DFT results

distorted bare cubic TaN(100) surface, reaction Hf(NMe2)4 → Hf(NMe2)3* + NMe2* (Hf(NMe2)4 = tetrakis(dimethylamido)hafnium) at a full inhibitor layer of aniline (bound by aniline → C6H6N* + ½ H2; 3.9 per nm²), less one molecule per cell,, A = 1.54 nm², P = 10 Pa
functional: transition-state theory on r2SCAN+rVV10
remark: not checked against measurements; a structure isn't fully relaxed; an upper limit; from a constrained structure, not a true saddle; its electronic state is in doubt; the ideal slab's distortion is peculiar to this cell; the true top may be higher; with estimated vibrations
log10 of the pre-exponential factor for the reaction from the adsorbed state in s⁻¹ at 250 °C: 8.4
decadic logarithm of the rate coefficient in s⁻¹ for reaction out of the adsorbed state at 250 °C: -24.2

clean (110) facet of W, reaction [C5H8N]* + Hf(NMe2)4 → NMe2* + [C5H8N]Hf(NMe2)3* (Hf(NMe2)4 = tetrakis(dimethylamido)hafnium) at a full inhibitor layer of pentanenitrile (bound by BuCN → C5H8N* + ½ H2; 2.7 per nm²), A = 1.48 nm², P = 10 Pa
functional: transition-state theory on r2SCAN+rVV10
remark: not checked against measurements; the top may be a constrained point on the way into the layer; with estimated vibrations
log10 of the pre-exponential factor for the reaction from the adsorbed state in s⁻¹ at 250 °C: 8.5
decadic logarithm of the rate coefficient in s⁻¹ for reaction out of the adsorbed state at 250 °C: -3.1

clean (111) facet of Cu, reaction [C4H9N]H* + RuO4 → [C4H9N]ORuO2(OH)* at a full inhibitor layer of butylamine (bound by BuNH2 → C4H10N* + ½ H2; 6.1 per nm²), A = 1.48 nm², P = 10 Pa
functional: transition-state theory on r2SCAN+rVV10
remark: not checked against measurements; an unconfirmed saddle; the adsorbed precursor is ionized, so this holds only at about one per cell; with estimated vibrations
log10 of the pre-exponential factor for the reaction from the adsorbed state in s⁻¹ at 250 °C: 11.6
decadic logarithm of the rate coefficient in s⁻¹ for reaction out of the adsorbed state at 250 °C: 0.0

wurtzite CoO(0001) with 5.7 bridging OH per nm² (a model of native cobalt oxide), reaction O-H* + Si(nPr)(OMe)3 → O-Si(nPr)(OMe)2* + MeOH (Si(nPr)(OMe)3 = trimethoxy(propyl)silane), A = 1.40 nm², P = 10 Pa
functional: transition-state theory on r2SCAN+rVV10
remark: this method missed its lab check on sticking probabilities; a higher saddle may lie on the way; includes a rearrangement of the surface
log10 of the pre-exponential factor for the reaction from the adsorbed state in s⁻¹ at 250 °C: 13.1

a-HfO<sub>2</sub> (6.7 OH/nm²), reaction O-[C3H7Cl2Si]* + HfCl4 → O-HfCl3* + [C3H7Cl2Si]Cl* at a full inhibitor layer of trichloro(propyl)silane (bound by Si(nPr)Cl3 + H* → SiC3H7Cl2* + HCl; 2.5 per nm²), less one molecule per cell,, A = 1.19 nm², P = 10 Pa
functional: transition-state theory on r2SCAN+rVV10
remark: not checked against measurements; an unconfirmed saddle; one patch of a glass that a learned potential made; with estimated vibrations
log10 of the pre-exponential factor for the reaction from the adsorbed state in s⁻¹ at 250 °C: 13.1
decadic logarithm of the rate coefficient in s⁻¹ for reaction out of the adsorbed state at 250 °C: -1.2

a-Al<sub>2</sub>O<sub>3</sub> (7.2 OH/nm²), reaction C10H23Si* + H2 → C10H24Si + H* at a full inhibitor layer of (dimethylamino)dimethyl(octyl)silane (bound by SiMe2(nOct)(NMe2) + H* → SiC10H23* + C2H7N; 2.7 per nm²), A = 1.11 nm², P = 10 Pa
functional: transition-state theory on r2SCAN+rVV10
remark: this method missed its lab check on layers' densities and losses; a lower path may exist; crowded by its periodic images; includes a surface proton's move; one patch of a glass that a learned potential made; other bonds change too; the slab has a lower form; with estimated vibrations
log10 of the pre-exponential factor for the reaction from the adsorbed state in s⁻¹ at 250 °C: 11.4
decadic logarithm of the rate coefficient in s⁻¹ for reaction out of the adsorbed state at 250 °C: -11.4

a-SiO<sub>2</sub> (4.1 OH/nm²), reaction O-[C3H9Si]* + Ir(MeCp)(chd) → O-Ir(chd)* + [C3H9Si]MeCp (Ir(MeCp)(chd) = (1,3-cyclohexadiene)(methylcyclopentadienyl)iridium) at a full inhibitor layer of (dimethylamino)trimethylsilane (bound by SiMe3(NMe2) + H* → SiC3H9* + C2H7N; 2.8 per nm²), A = 1.45 nm², P = 10 Pa
functional: transition-state theory on r2SCAN+rVV10
remark: not checked against measurements; from a constrained structure, not a true saddle; one patch of a glass that a learned potential made; the slab has a lower form; with estimated vibrations
log10 of the pre-exponential factor for the reaction from the adsorbed state in s⁻¹ at 250 °C: 12.7
decadic logarithm of the rate coefficient in s⁻¹ for reaction out of the adsorbed state at 250 °C: -30.2

clean (10-10) facet of Ru, reaction [C6H5N]H* + HfCl4 → [C6H5N]HfCl3* + HCl at a full inhibitor layer of aniline (bound by aniline → C6H6N* + ½ H2; 3.3 per nm²), A = 0.92 nm², P = 10 Pa
functional: transition-state theory on r2SCAN+rVV10
remark: not checked against measurements; from a constrained structure, not a true saddle; r2SCAN+rVV10's magnetism here may be an artefact; with estimated vibrations
log10 of the pre-exponential factor for the reaction from the adsorbed state in s⁻¹ at 250 °C: 13.1

clean TiN(100), reaction [C9H15N2]* + Ru(tmm)(CO)3 → [C9H15N2]Ru(tmm)(CO)2* + CO (Ru(tmm)(CO)3 = tricarbonyl(trimethylenemethane)ruthenium) at a full inhibitor layer of 1,3-diisopropylimidazol-2-ylidene (bound by IiPr → C9H15N2* + ½ H2; 1.7 per nm²), A = 1.78 nm², P = 10 Pa
functional: transition-state theory on r2SCAN+rVV10
remark: not checked against measurements; from a constrained structure, not a true saddle; its electronic state is in doubt; with estimated vibrations
log10 of the pre-exponential factor for the reaction from the adsorbed state in s⁻¹ at 250 °C: 13.1
decadic logarithm of the rate coefficient in s⁻¹ for reaction out of the adsorbed state at 250 °C: -33.1

disordered RuO2 layer on Ru(0001), with 3.8 OH per nm² (a model of ruthenium's native oxide), carrying the product of O-H* + MoOF4 → O-MoOF3* + HF, reaction MoOF3* + H2 → MoHF3(OH)*, A = 1.57 nm², P = 10 Pa
functional: transition-state theory on r2SCAN+rVV10
remark: not checked against measurements; one patch of a glass that a learned potential made; with estimated vibrations
log10 of the pre-exponential factor for the reaction from the adsorbed state in s⁻¹ at 250 °C: 10.0
decadic logarithm of the rate coefficient in s⁻¹ for reaction out of the adsorbed state at 250 °C: -8.2

Mo(110) + (2×1)-O(3-fold hollow) at θ = 1/2, reaction [C4H9S]* + MoCl5 → Cl* + [C4H9S]MoCl4* at a full inhibitor layer of butanethiol (bound by BuSH → C4H9S* + ½ H2; 5.0 per nm²), less one molecule per cell,, A = 1.82 nm², P = 10 Pa
functional: transition-state theory on r2SCAN+rVV10
remark: not checked against measurements; each molecule is taken to wait as the bound ion; from a constrained structure, not a true saddle; the adsorbed precursor is ionized, so this holds only at about one per cell; the reference layer relaxed to a lower form; the top may be a constrained point on the way into the layer; with estimated vibrations
log10 of the pre-exponential factor for the reaction from the adsorbed state in s⁻¹ at 400 °C: 12.3
decadic logarithm of the rate coefficient in s⁻¹ for reaction out of the adsorbed state at 400 °C: 10.1

Si(100)-(2×1), with one H on each dimer atom, carrying the product of Si-H* + Ru(cymene)(chd) → Si-Ru(cymene)(chd·H)*, reaction Ru(cymene)(chd·H)* + H2 → Ru(chd·H)(H2)* + cymene (with further changes of bonds), A = 1.18 nm², P = 10 Pa
functional: transition-state theory on r2SCAN+rVV10
remark: not checked against measurements; a lower path may exist; the precursor's own reaction is doubtful; with estimated vibrations
log10 of the pre-exponential factor for the reaction from the adsorbed state in s⁻¹ at 250 °C: 11.0
decadic logarithm of the rate coefficient in s⁻¹ for reaction out of the adsorbed state at 250 °C: 0.3

amorphous MoO3 with 4.1 OH per nm² (a model of molybdenum's native oxide), reaction O-H* + Ru(cymene)(chd) → O-Ru(cymene)(chd·H)* (Ru(cymene)(chd) = (1,3-cyclohexadiene)(p-cymene)ruthenium), 1.46 nm² cell, gas at 10 Pa
functional: transition-state theory on r2SCAN+rVV10
remark: this method missed its lab check on sticking probabilities; a lower path may exist; an upper limit; from a constrained structure, not a true saddle; one patch of a glass that a learned potential made; with estimated vibrations
log10 of the pre-exponential factor for the reaction from the adsorbed state in s⁻¹ at 250 °C: 12.6
decadic logarithm of the rate coefficient in s⁻¹ for reaction out of the adsorbed state at 250 °C: -0.7

(0001) facet of wurtzite-type ZnO bearing 5.6 bridging hydroxyl (OH) groups per square nanometer, reaction O-[C3H9Si]* + Hf(NMe2)4 → O-Hf(NMe2)3* + [C3H9Si]NMe2 (Hf(NMe2)4 = tetrakis(dimethylamido)hafnium) at a full inhibitor layer of (dimethylamino)trimethylsilane (bound by SiMe3(NMe2) + H* → SiC3H9* + C2H7N; 2.8 per nm²), less one molecule per cell,, A = 1.44 nm², P = 10 Pa
functional: transition-state theory on r2SCAN+rVV10
remark: not checked against measurements; an unconfirmed saddle; the polar slab has an unscreened field; with estimated vibrations
log10 of the pre-exponential factor for the reaction from the adsorbed state in s⁻¹ at 250 °C: 13.1
decadic logarithm of the rate coefficient in s⁻¹ for reaction out of the adsorbed state at 250 °C: -1.5

amorphous Si3N4 with 4.3 NH2 and 4.3 NH per nm², carrying the product of N-H* + MoCp2H2 → N-MoH2(C5H5)* + CpH, reaction MoH2(C5H5)* + H2 → MoH3* + CpH, A = 1.16 nm², P = 10 Pa
functional: transition-state theory on r2SCAN+rVV10
remark: not checked against measurements; a lower path may exist; includes a rearrangement of the surface; its edge-sharing tetrahedra may be unusually reactive; one patch of a glass that a learned potential made; the slab has a lower form; with estimated vibrations
log10 of the pre-exponential factor for the reaction from the adsorbed state in s⁻¹ at 250 °C: 13.2
decadic logarithm of the rate coefficient in s⁻¹ for reaction out of the adsorbed state at 250 °C: 7.6

bare Co(0001), reaction MoCl5 → MoCl4* + Cl* at a full inhibitor layer of trimethoxy(propyl)silane (bound by Si(nPr)(OMe)3 → SiC6H15O3* + ½ H2; 1.4 per nm²), 1.47 nm² cell, gas at 10 Pa
functional: transition-state theory on r2SCAN+rVV10
remark: not checked against measurements; with estimated vibrations
log10 of the pre-exponential factor for the reaction from the adsorbed state in s⁻¹ at 400 °C: 13.2

clean TiC(100), reaction MoOCl4 → MoCl4* + O*, A = 1.21 nm², P = 10 Pa
functional: transition-state theory on r2SCAN+rVV10
remark: this method missed its lab check on sticking probabilities; with estimated vibrations
log10 of the pre-exponential factor for the reaction from the adsorbed state in s⁻¹ at 250 °C: 12.9
decadic logarithm of the rate coefficient in s⁻¹ for reaction out of the adsorbed state at 250 °C: -4.1

amorphous Ta2O5 with 4.7 OH per nm², carrying the product of Ru(PhEt)(Et-chd) → RuC8H12* + C8H10* (and then C8H10 leaves to the gas), reaction Ru(Et-chd)* + H2 → RuH(Et-chd·H)*, A = 1.27 nm², P = 10 Pa
functional: transition-state theory on r2SCAN+rVV10
remark: not checked against measurements; a barrierless path may exist; a lower path may exist; includes a rearrangement of the surface; one patch of a glass that a learned potential made; the precursor's own reaction is doubtful; the slab has a lower form; with estimated vibrations
log10 of the pre-exponential factor for the reaction from the adsorbed state in s⁻¹ at 250 °C: 13.3
decadic logarithm of the rate coefficient in s⁻¹ for reaction out of the adsorbed state at 250 °C: 6.4

model native oxide of W: a-WO<sub>3</sub>, 4.1 OH nm⁻², reaction O-[C6H11]* + Ru(EtCp)2 → O-Ru(EtCp)* + [C6H11]EtCp (Ru(EtCp)2 = bis(ethylcyclopentadienyl)ruthenium) at a full inhibitor layer of 3-hexyne (bound by hexyne + H* → C6H11*; 2.7 per nm²), less one molecule per cell,, A = 1.46 nm², P = 10 Pa
functional: transition-state theory on r2SCAN+rVV10
remark: not checked against measurements; from a constrained structure, not a true saddle; one patch of a glass that a learned potential made; with estimated vibrations
log10 of the pre-exponential factor for the reaction from the adsorbed state in s⁻¹ at 250 °C: 13.2
decadic logarithm of the rate coefficient in s⁻¹ for reaction out of the adsorbed state at 250 °C: -36.9

bare WC(0001), ending in W, reaction MoO2Cl2 → MoOCl* + O* + Cl* (in which further bonds part too), 0.88 nm² cell, gas at 10 Pa
functional: transition-state theory on r2SCAN+rVV10
remark: this method missed its lab check on sticking probabilities; a bond of the adsorbed molecule is much longer than in the gas; a lower path may exist; a lower, reacted state exists; a structure isn't fully relaxed; other bonds change too; with estimated vibrations
log10 of the pre-exponential factor for the reaction from the adsorbed state in s⁻¹ at 250 °C: 12.6
decadic logarithm of the rate coefficient in s⁻¹ for reaction out of the adsorbed state at 250 °C: 0.2

bare NiSi(010), in the setting Pnma, whose b is the shortest axis, reaction [C4H9S]* + Ru(tmm)(CO)3 → [C4H9S]Ru(tmm)(CO)2* + CO (Ru(tmm)(CO)3 = tricarbonyl(trimethylenemethane)ruthenium) at a full inhibitor layer of butanethiol (bound by BuSH → C4H9S* + H*; 4.4 per nm²), less one molecule per cell,, 1.13 nm² cell, gas at 10 Pa
functional: transition-state theory on r2SCAN+rVV10
remark: not checked against measurements; a spectator ligand has slipped on or left its metal; from a constrained structure, not a true saddle; the products lie above the transition state; the reference layer relaxed to a lower form; the slab has a lower form; with estimated vibrations
log10 of the pre-exponential factor for the reaction from the adsorbed state in s⁻¹ at 250 °C: 10.9
decadic logarithm of the rate coefficient in s⁻¹ for reaction out of the adsorbed state at 250 °C: -12.4

bare Si-Co-Si-terminated CoSi<sub>2</sub>(111) surface, reaction MoCl5 → MoCl4* + Cl* at a full inhibitor layer of (dimethylamino)trimethylsilane (bound by SiMe3(NMe2) → SiC5H14N* + H*; 2.7 per nm²), A = 1.10 nm², P = 10 Pa
functional: transition-state theory on r2SCAN+rVV10
remark: not checked against measurements; from a constrained structure, not a true saddle; includes a rearrangement of the surface; other bonds change too; the adsorbed precursor is ionized, so this holds only at about one per cell; the inhibitors move aside, over an unknown barrier; the top may be a constrained point on the way into the layer; with estimated vibrations
log10 of the pre-exponential factor for the reaction from the adsorbed state in s⁻¹ at 400 °C: 11.6
decadic logarithm of the rate coefficient in s⁻¹ for reaction out of the adsorbed state at 400 °C: 12.9
log10 of the site-normalized forward reaction rate in s⁻¹ at 400 °C, treating the reaction as irreversible: 4.1

clean (111) facet of Pt, reaction MoO2Cl2 → MoO2Cl* + Cl* at a full inhibitor layer of butanethiol (bound by BuSH → C4H9S* + ½ H2; 5.4 per nm²), A = 1.67 nm², P = 10 Pa
functional: transition-state theory on r2SCAN+rVV10
remark: not checked against measurements; from a constrained structure, not a true saddle; the top may be a constrained point on the way into the layer; the top of the way in, as none of the reaction's own was located; with estimated vibrations
log10 of the pre-exponential factor for the reaction from the adsorbed state in s⁻¹ at 400 °C: 12.6